formula & symmetry & theory & remark & formation energy [eV/atom] & experiment \\
\hline
AlCuGe & #216 & r2SCAN meta-GGA & - & 0.06 & - \\
LiZrPdGa & F-43m & DFT (PBEsol) & - & -0.66 & - \\
CKNO & #160 & DFT (PBEsol) & - & -1.02 & - \\
hexagonal Na3P & P63/mmc & SCAN & - & -0.47 & formation enthalpy -32 kcal/mol (Na3As type) \\
Mg$_2$N$_3$Nb & #15 & PET-OMAD-S (machine-learned potential) & - & -1.14 & - \\
ZnGeO$_3$ (zinc metagermanate) & #38 & MACE-MPA-0 (machine-learned potential) & - & -1.70 & - \\
InAl3Sb4 & P3m1 & HSE06 hybrid DFT & - & -0.26 & - \\
PdRuZr$_4$ & #123 & TM & doubtful: it includes the strain energy of another functional's geometry & -0.43 & - \\
BaO$_8$Pd$_4$ & #166 & r2SCAN meta-GGA & - & -0.84 & - \\
ScPdGe & P-62m & AM05 & - & -0.98 & - \\
AsO$_5$Ta & #85 & r2SCAN meta-GGA & - & -2.21 & - \\
AuHgPd$_4$Zr$_2$ & #65 & GAM & - & -0.45 & - \\